When AlSiC2 (P-4m2, #115) is calculated with r²SCAN, the net transport spin polarization along the majority-spin direction is 0.00 %, the lowest plasma frequency ωp along any direction is 1.86 eV, the free-carrier plasma frequency along the direction where it is highest is 5.32 eV, the resistivity–mean free path product is 14.8 10⁻¹⁶ Ω m², the minimum ρλ over the transport axes is 10.7 10⁻¹⁶ Ω m² and the product of bulk resistivity and mean free path along the least favourable axis is 60.0 10⁻¹⁶ Ω m². When ZnSeS (P213, #198) is calculated with r²SCAN, the net magnetization is 0.0 Bohr magnetons per atom. We ran r²SCAN on MgMnVB2O6 (Pnn2, #34) and found that its incompressibility is 141 GPa. When HgAs2O6 (P-31m) (temperature: 300, grain: 50) is calculated with Boltzmann equation in PET-MAD, on a structure that the potential relaxed and DFT didn't, the direction-averaged κL for 50 nm grains at room temperature from the phonon BTE with an MLIP is 6.10 W/mK.